Simulation summary

SnO, 2D sheet, both in-plane lattice constants changed by +1%; LDA; theoretical bandgap energy: 2.83 eV